First-principles data

- AuIn2 (P31m), Pd substituting for Au (site 1 of 2), 1 in 9: r2SCAN density of states within about 0.4 eV of the Fermi level 0.404 states/eV per atom
- hexagonal yttrium disilicide: HSE03 density of states within about 0.4 eV of the Fermi level 0.476 states/eV per atom
- Ga2BaGe2 (Cmcm), neutral native Ge interstitial, 30 atoms per supercell: r2SCAN density of states within about 0.4 eV of the Fermi level 0.199 states/eV per atom
- Au3Mg2Cu2 (I4mm): LDA density of states within about 0.4 eV of the Fermi level 0.312 states/eV per atom
- L12 GaFe3, Ru at the Fe position, substituted fraction x = 1/24: r2SCAN density of states within about 0.4 eV of the Fermi level 0.449 states/eV per atom, spin polarisation near the Fermi level -47.44 %, net spin moment of the cell 57.88 μB, largest spin moment on one atom 2.673 μB
- InBaP (Pnma), Sb at the P position, substituted fraction x = 1/8: PBEsol density of states within about 0.4 eV of the Fermi level 0.204 states/eV per atom
- Ni3Cu2Ge2 (R-3m): SOGGA density of states within about 0.4 eV of the Fermi level 0.468 states/eV per atom
- Ag4W4ZrHf3 (I4mm): r2SCAN+SOC density of states within about 0.4 eV of the Fermi level 0.462 states/eV per atom
- Zr7C2N5 (P-1), neutral Zr vacancy defect (next to 3 C and 3 N), 28 atoms per supercell: HSE06 density of states within about 0.4 eV of the Fermi level 0.186 states/eV per atom
- Sc2BaS3 (P-3m1), In at the Sc position, substituted fraction x = 1/8: optB88-vdW density of states within about 0.4 eV of the Fermi level 0.455 states/eV per atom
- Sn2Cu2PdNi3 (Pn-3m): r2SCAN density of states within about 0.4 eV of the Fermi level 0.533 states/eV per atom
- V3W (P4/mmm): MS0 density of states within about 0.4 eV of the Fermi level 1.345 states/eV per atom
- La3Cu2Zn7 (C2/m): HSE06 density of states within about 0.4 eV of the Fermi level 0.515 states/eV per atom
- InAgAuCa (F-43m), neutral In vacancy defect, 32 atoms per supercell: r2SCAN density of states within about 0.4 eV of the Fermi level 0.349 states/eV per atom
- Mn6B2Si (Immm), neutral B vacancy (10-fold site), 36-atom cell: r2SCAN+rVV10 density of states within about 0.4 eV of the Fermi level 0.693 states/eV per atom, spin polarisation near the Fermi level 15.67 %, net spin moment of the cell 40.71 μB, largest spin moment on one atom 2.058 μB
- In4ScY2La (R-3m), neutral Sc vacancy defect, 32 atoms per supercell: r2SCAN+SOC density of states within about 0.4 eV of the Fermi level 0.623 states/eV per atom
- Mg4Co (Pm-3m): rVV10 density of states within about 0.4 eV of the Fermi level 0.608 states/eV per atom, shear modulus (Hill average) 12.19 GPa, Young's modulus (Hill average) 33.24 GPa, elastic constant C11 101.2 GPa, elastic constant C12 10.06 GPa, elastic constant C44 2.80 GPa
- MnNiN2 (I-42d), Mg substituting for Ni, 1 in 8: r2SCAN density of states within about 0.4 eV of the Fermi level 0.667 states/eV per atom
- Ru2MoTi3 (P4/mmm), Ag at the Ru position, substituted fraction x = 1/8: LDA density of states within about 0.4 eV of the Fermi level 0.713 states/eV per atom
- Nb2ZrK3O9 (P-3m1): HISS density of states within about 0.4 eV of the Fermi level 0.335 states/eV per atom
- Sr5Ge2Sb (Fmmm), neutral Ge on the Sb site, 32 atoms per supercell: vdW-DF2 density of states within about 0.4 eV of the Fermi level 0.369 states/eV per atom
- Pt3Pd5 (R-3m), Au substituting for Pd (site 3 of 3), 1 in 20: MS0 density of states within about 0.4 eV of the Fermi level 1.525 states/eV per atom
- infinite-layer SrCuO2 (P4/mmm), Sb substituting for Cu, 25% Sb: HSE06 (remark: doubtful: the average over energy may be far from the value at the Fermi level itself, and can even change the other way) density of states within about 0.4 eV of the Fermi level 0.048 states/eV per atom
- Y8SbTe4Se3 (R-3m), neutral Y vacancy defect (next to 3 Se and 3 Te), 32 atoms per supercell: SOGGA11 density of states within about 0.4 eV of the Fermi level 0.443 states/eV per atom